First-principles data

With DFT-r2SCAN, we obtain for AgCd<sub>2</sub>F<sub>8</sub>Zn (space group #2) an atomic volume of 14.1 Å³ per atom.